Calculated properties

Q: What does MACE-MPA-0 (machine-learned potential) give for In2 N5 Y3 (space group Immm, no. 71)?
A: The Hill-averaged shear modulus G<sub>H</sub> is 92.90 GPa, the E<sub>Hill</sub> is 231.9 GPa, the highest Gamma-point phonon wavenumber of the calculated cell is 507.5 cm^-1, the Hill-averaged Poisson ratio is 0.248, the longitudinal wave velocity of the polycrystalline aggregate is 6.444 km/s and the shear sound speed (polycrystalline) is 3.731 km/s.